Compound; Symmetry; Theory; Bulk modulus [GPa]
VNiGa; #194; DFT (PBEsol); 178